Computed values

Within DFT-r2SCAN, VCu (P4/mmm) (on the lattice of VPt) is found to have a calculated bandgap of 0.00 eV.